Simulation summary

The etch step Br2(g) → Br (held as an anion, near the surface but with no covalent bond to it) + Br (on the site's own Si and its neighbour Si), with the surface's Si-Si (the named bond) parted (the first reaction of Br2 near the Si-Si chain bond of (*Si)(*SiH)SiBr2; once the site has reacted with 1 HBr) on Si(110), with one H on each top Si atom (1.25 nm² cell) was studied in HSE06-D3(BJ)//r2SCAN+rVV10 (remark: not checked against measurements), where its binding energy of the reactant to the surface (negative if bound) equals -0.42 eV and its reaction energy from separated reactants to product equals -0.17 eV.